First-principles data

A neutral missing calcium atom in RbKCaH₄ (I4mm) (35-atom cell, from the pure elements) was studied in SCAN+rVV10 (remark: doubtful: it includes the strain energy of another functional's geometry), where its E_f equals 7.3 eV.

A neutral missing zirconium atom in ZrNi₂Cu (I4/mmm) (32-atom cell, from the pure elements) was studied in HSE06 (remark: doubtful: it includes the strain energy of another functional's geometry), where its E_f equals 3.6 eV.

Within TM, a neutral missing carbon atom (site 2 of 3) in Zr₄V₂C₃N₃ (P3m1) (36-atom cell, from the pure elements) (remark: doubtful: it includes the strain energy of another functional's geometry) is found to have an E_f of 1.5 eV.

Within PBEsol, a neutral interstitial hydrogen atom in CsNaSe (P4/nmm) (24-atom cell, from the pure elements) is found to have an E_f of 1.6 eV.

Within PBEsol, a neutral missing arsenic atom (site 1 of 4) in Ga₂PAs (P1) (32-atom cell, from the pure elements) is found to have an E_f of 3.2 eV.

Within PET-OMat-S (machine-learned potential), a neutral nickel self-interstitial in Hf₆NiSe₂ (P31m) (27-atom cell, from the pure elements) is found to have an E_f of 1.0 eV.

A neutral Cd vacancy (site 3 of 3) in Pb4Cd3S7 (Cm) (42-atom cell, from the pure elements) was studied in PET-MAD-S 1.6 (machine-learned potential), where its E_f equals 2.0 eV.

A neutral platinum-on-lanthanum antisite in Mg₂LaPt₂ (P4/mmm) (30-atom cell, from the pure elements) was studied in HSE06 (remark: doubtful: it includes the strain energy of another functional's geometry), where its E_f equals 2.6 eV.

A neutral La vacancy in LaMnO3 (Pnma) (40-atom cell, from the pure elements) was studied in r2SCAN (remark: doubtful), where its E_f equals 7.5 eV.

Within HSE06, a neutral tin-on-titanium antisite (site 2 of 2) in Ti₄SnSiN₂ (P6̄m2) (32-atom cell, from the pure elements) (remark: doubtful: it includes the strain energy of another functional's geometry) is found to have an E_f of 5.6 eV.

Within LDA, a neutral interstitial nitrogen atom in Mg₈In (I4/mmm) (27-atom cell, Mg-rich) (remark: doubtful: it includes the strain energy of another functional's geometry) is found to have an E_f of -1.8 eV.

A neutral missing tantalum atom (next to 4 Ta and 12 V) in Ta₃V₈Au (P3m1) (36-atom cell, from the pure elements) was studied in HSE06 (remark: doubtful: it includes the strain energy of another functional's geometry), where its E_f equals 6.5 eV.

A neutral missing tantalum atom (site 7 of 7) in Ta₇NbC₄ (P3m1) (48-atom cell, from the pure elements) was studied in GAM (remark: doubtful: it includes the strain energy of another functional's geometry), where its E_f equals 6.0 eV.

Within PET-MAD-S 1.6 (machine-learned potential), a neutral aluminum-on-indium antisite (site 3 of 4) in In₅Al₃As₈ (P222) (32-atom cell, from the pure elements) is found to have an E_f of -0.5 eV.

A neutral interstitial carbon atom in pentatitanium trisilicide (Ti₅Si₃) (I4/mcm) (32-atom cell, Si-rich) was studied in PBEsol, where its E_f equals 0.2 eV.

Within r2SCAN+rVV10, a neutral iron-on-sulfur antisite in α-iron(II) sulfate (36-atom cell, from the pure elements) (remark: doubtful: it includes the strain energy of another functional's geometry) is found to have an E_f of 1.7 eV.

A neutral missing silver atom in AuAgBiSe₃ (P2₁/m) (24-atom cell, from the pure elements) was studied in PBEsol (remark: doubtful: the cells may differ in a second way, such as a distortion that only some of them made, so their differences needn't come from the stated change), where its E_f equals 0.5 eV.

Within PET-OMat-S (machine-learned potential), a neutral missing palladium atom in SrCa₈Pd₆ (R3̄) (30-atom cell, from the pure elements) is found to have an E_f of 1.5 eV.

Within HSE06, a neutral Hf vacancy in Hf3Zr3TaN8 (R-3m) (30-atom cell, from the pure elements) (remark: doubtful: it includes the strain energy of another functional's geometry) is found to have an E_f of 3.9 eV.

Within PBEsol, a neutral Ge vacancy (site 3 of 3) in SiGe (C2) (30-atom cell, Ge-rich) is found to have an E_f of 3.0 eV.

A neutral missing oxygen atom (site 1 of 2) in SrYCr₂O₈ (I4̄m2) (36-atom cell, from the pure elements) was studied in PBEsol, where its E_f equals 4.4 eV.

A neutral interstitial hydrogen atom in Hf₆PtAl₂ (P6̄2m) (27-atom cell, from the pure elements) was studied in PET-OMat-S (machine-learned potential), where its E_f equals -0.7 eV.

Within MACE-MPA-0 (machine-learned potential), a neutral Si vacancy (site 2 of 6) in Sn2Si3 (Cm) (30-atom cell, Si-rich) (remark: doubtful: a label or description may not fit the structure that was computed) is found to have an E_f of 0.8 eV.

A neutral S-on-Th antisite in Cs2BaThS4 (P2/m) (32-atom cell, from the pure elements) was studied in LDA (remark: doubtful: it includes the strain energy of another functional's geometry), where its E_f equals 8.1 eV.

Within r2SCAN, a neutral missing strontium atom in Sr₂InSn (Fm3̄m) (32-atom cell, from the pure elements) (remark: doubtful) is found to have an E_f of 1.6 eV.

A neutral missing strontium atom in Sr₂Au₃Ga₆ (P31m) (33-atom cell, from the pure elements) was studied in MACE-MPA-0 (machine-learned potential), where its E_f equals 2.8 eV.

Within MS-PBEl, a neutral Pd-on-Au antisite (site 2 of 2) in PdAu6Sn (P-6m2) (24-atom cell, from the pure elements) (remark: doubtful: it includes the strain energy of another functional's geometry) is found to have an E_f of -0.3 eV.

Within r2SCAN+rVV10, a neutral Li interstitial in Pb5SnS5Te (P3m1) (36-atom cell, from the pure elements) is found to have an E_f of -0.7 eV.

Within HSE06, a neutral missing aluminum atom (site 1 of 7) in InAl₇P₂As₆ (R3m) (48-atom cell, from the pure elements) (remark: doubtful: it includes the strain energy of another functional's geometry) is found to have an E_f of 5.1 eV.

A neutral sodium-on-silver antisite in Na₂AgPO₄ (I4̄2m) (32-atom cell, from the pure elements) was studied in mBEEF (remark: doubtful: it includes the strain energy of another functional's geometry), where its E_f equals -3.0 eV.

Within r2SCAN+D3(BJ), a neutral arsenic-on-indium antisite (site 2 of 2) in In₂AlAs₃ (P6₃mc) (36-atom cell, from the pure elements) is found to have an E_f of 2.0 eV.

Within r2SCAN+SOC, a neutral copper-on-zirconium antisite (next to 3 C) in Zr₄CuC₂ (Cmcm) (28-atom cell, from the pure elements) (remark: doubtful: it includes the strain energy of another functional's geometry) is found to have an E_f of 2.9 eV.